Bi₄As₂S₃ (space group P-3m1), hydrogen interstitial / a hydrogen-like model (on r2SCAN+rVV10's band mass) (remark: a hydrogen-like estimate) / energy separation between the deepest defect level and the nearest band edge 0.00 eV / donor CTL below the CB minimum 0.00 eV
Na2HoMoO4(AsO4) (space group Ibca) / HSE06 (remark: 4f levels left out) / calculated band-gap energy 5.79 eV
Zn₄Ag₇Mg (space group P-1), (-121) surface / r2SCAN / work function 4.47 eV
HgCu₂GeTeS₃ (space group Cm), molybdenum at the copper position / the study of a defect (r2SCAN, along one configuration coordinate) / FWHM of the defect emission band at room temperature 0.22 eV / HR factor of the defect 9.7
Tc₂HfPa (space group Fm-3m) / r2SCAN+rVV10 / average volume per atom 18.5 Å3/atom
Ga₆Sr₄O₁₂Se (space group I-43m) / r2SCAN / magnetization M 0.00 μB/atom
Th4GeSb3 (space group P2/c) / r2SCAN / shear modulus of elasticity 41 GPa / tensile modulus 106 GPa
Pt₂LaSi₂ (space group P4/nmm) / r2SCAN / degree of elongation of the equilibrium particle shape 1.04 / flatness of the Wulff polyhedron 1 / proportion of the equilibrium particle surface occupied by the dominant facet type 28 % / average surface energy of the equilibrium crystal shape 1.30 J/m2 / nanoparticle formation energy (size 5 nm) -1.003 eV/atom / equilibrium crystal shape (ECS) sphericity Ψ 0.96
AlCu₉Sr₂ (space group Cmmm), (110) surface / r2SCAN (remark: on the SrCu side of (110), next to Cu and Sr) / r²SCAN co-adsorption energy of adjacent H₂O fragments -2.36 eV
MnLaN₂ (space group I-42d) / r2SCAN / ΔH_f -0.94 eV/atom
stannite copper cadmium germanium selenide (space group I-42m) / r2SCAN / volumetric mass density 5.65 g cm⁻³ / energy relative to competing phases 3 meV per atom / energy of cohesion 3.27 eV/atom [experiment: density = 5.707 g/cm³ (stannite, 300 K, X-ray)]
GaInCuAgTe₄ (space group I-4) / r2SCAN / calculated band-gap energy 0.53 eV